Calculated properties

According to DFT-r2SCAN, Y<sub>7</sub>Ni<sub>2</sub>TeSe [Imm2] has an electronic DOS in a window of about ±0.4 eV centered on the Fermi energy of 0.833 states/eV per atom.
According to SevenNet-0 (machine-learned potential), CsVCl<sub>6</sub> [C2/m] has a mean atomic volume of 32.4 Å³ per atom.
According to DFT-PBEsol, MgIn<sub>2</sub>SiO<sub>6</sub> [R-3] has a harmonic mean of the directional hole effective masses of 1.952 m_e, a shear modulus (VRH average) of 92.80 GPa, a VRH Young's modulus of 231.6 GPa, an elastic stiffness constant C<sub>11</sub> of 324.5 GPa and an elastic stiffness constant C<sub>12</sub> of 120.7 GPa.
At the vdW-DF level, Cr<sub>4</sub>NiGaS<sub>8</sub> [F-43m] shows an electronic DOS in a window of about ±0.4 eV centered on the Fermi energy of 0.402 states/eV per atom, a DOS spin polarization near E<sub>F</sub> of 70.01 % and a largest local spin magnetic moment μ<sub>spin</sub> of 2.873 Bohr magnetons.
At the r²SCAN+D3(BJ) level, NbW<sub>3</sub>S<sub>4</sub>Se<sub>4</sub> [Imm2] (+2% uniaxial strain along [001]) shows a distance from niobium to the furthest atom in its first coordination sphere of 2.566 Å and an average lateral strain of -0.340 %.
According to SevenNet-l3i5 (machine-learned potential), trirutile MgBi<sub>2</sub>O<sub>6</sub> (-1.5% uniaxial strain along [110]) has a strain energy per atom of 1.967 meV atom⁻¹ and a tension-positive uniaxial stress of -3.162 GPa.
According to DFT-HSE06, MgAg2SnSe4 [I-42m] (+1.5% biaxial strain in the (110) plane) has an out-of-plane strain normal to (110) of -1.361 %.
At the MACE-MPA-0 (machine-learned potential) level, Cs<sub>5</sub>CuAs<sub>2</sub> [R-3m] shows a formation enthalpy of -0.27 eV per atom.
According to MS-PBEl, MnCu<sub>2</sub>TeO<sub>6</sub> [R3] (remark: doubtful: it includes the strain energy of another functional's geometry) has a formation enthalpy of -0.84 eV per atom.
At the DFT-PBEsol level, In3GaAs2Sb2 [Pmm2] (+1% uniaxial strain along [010]) shows a strain energy per atom of 0.512 meV atom⁻¹ and a tension-positive uniaxial stress of 0.688 GPa.
At the DFT-PBEsol level, MnFePt<sub>2</sub>Ni<sub>4</sub> [Pmm2] shows a net magnetization of 1.21 μ_B/atom.
At the GLLB-SC level, Cd<sub>3</sub>MgZn<sub>2</sub>Se<sub>5</sub>Te [Cm] (+2.25% shear strain between [100] and [010]) shows a theoretical minimum vertical band gap of 1.793 eV.